Calculations on a (110)-oriented surface of tetragonal FeInAs₂O₈ (I-4m2) (terminated by 2 O over FeAs, from the bulk band edges) with r2SCAN+U yield an electron affinity (EA) of 6.12 eV.
Calculations on In on Cd's site in CdZn4S5 (P3m1) (site 1a at 0 0 0, in the growth that favours it most) with r2SCAN with HSE06 band edges (remark: further charges may be stable) yield a formation energy in the +1 charge state with the Fermi level at the valence band maximum of -1.56 eV and a formation energy in the -1 charge state with the Fermi level at the valence band maximum of 3.52 eV.
With DFT-r2SCAN, we obtain for a (101)-oriented surface of tetragonal AlTh₂H₄ (I4/mcm) (terminated by H over Th) an isotropic surface stress f (tensile positive) of 0.5 N/m.
Calculations on the (001) surface of LaRhGe2 (Cmcm) (ending in LaRhGe2 over LaRhGe2) with DFT-r2SCAN yield an isotropic surface stress f (tensile positive) of 1.8 N/m.
With r2SCAN with HSE06 band edges, we obtain for Zn vacancy in NaZnPO4 (P21/c) a number of unpaired electrons (q = -1) of 1 and a number of unpaired electrons (q = -2) of 0.00.
Calculations on a (112)-oriented surface of tetragonal Pb₂KBr₅ (I4/mcm) (terminated by half a plane of Br over half a plane of K₂Pb₂, Br, half a plane of Br and Pb) with r2SCAN+rVV10 yield a theoretical band gap at the surface of 3.20 eV.
Calculations on a (01-12)-oriented surface of β-SrCN₂ (terminated by N over SrC, from the bulk band edges) with DFT-HSE06 yield an electron affinity (EA) of 0.79 eV.
With DFT-r2SCAN, we obtain for a (110)-oriented surface of tetragonal Al₈Cu₄U (I4/mmm) (terminated by half a plane of Cu over 2 Al) an isotropic surface stress f (tensile positive) of 1.1 N/m.